crystal & symmetry & method & directionally averaged hole effective mass (harmonic mean) [m_e] & Voigt–Reuss–Hill shear modulus [GPa] & isotropic Young's modulus in the Voigt–Reuss–Hill (VRH) scheme [GPa] & elastic constant C$_{11}$ [GPa] & elastic constant C$_{12}$ [GPa] \\
\hline
hexagonal Bi$_2$CN$_2$O$_2$ & P6$_3$/mmc & DFT (PBEsol) & 1.587 & 25.79 & 71.55 & 141.6 & 75.65 \\